Compound; System; Method; Minimum Sb-Mo distance from the solute [Å]; Bader charge of the antimony solute [e]; Voronoi volume of the Sb solute [Å3]
bcc Mo Σ5 (210)[001] symmetrical tilt grain boundary with Sb impurity; optimal segregation site, A = 0.89 nm² per solute atom; r2SCAN meta-GGA; 2.86; -0.51; 19.3